* Cu1 Mg1 Sn1 (F-43m): SCAN DOS within ~0.4 eV of EF 0.326 states/eV per atom
* La2 O2 Sb1 (I4/mmm): r2SCAN meta-GGA (remark: doubtful) DOS within ~0.4 eV of EF 0.172 states/eV per atom
* ordered Zr0.5Ti0.5ClF (P-3m1), 2/2 superlattice: DFT (PBEsol) DOS within ~0.4 eV of EF 0.759 states/eV per atom, electron spin polarization in an energy window around EF 35.26 %, largest local spin magnetic moment μ_spin 1.035 Bohr magnetons
* Nb2 Re4 Ta1 Ti1 (P2/m), 1/1 superlattice: DFT-LDA DOS within ~0.4 eV of EF 0.576 states/eV per atom